Simulation summary

* VMoN2 (P-3m1), -1.5% biaxial strain in the (0001) plane: GGA-PBEsol volume 9 Å³/atom
* K₄CdAsP (R3m, #160): PET-OMat-S+D3(BJ) (machine-learned potential) volume 36 Å³/atom